Calculated properties

NiCuSb2 (space group P-3m1) was studied in r2SCAN meta-GGA, where its one-dimensional rms displacement of Ni atoms at 0 K equals 0.044 Å, its one-dimensional rms displacement of Cu atoms at 0 K equals 0.048 Å and its one-dimensional rms displacement of Sb atoms at 0 K equals 0.037 Å.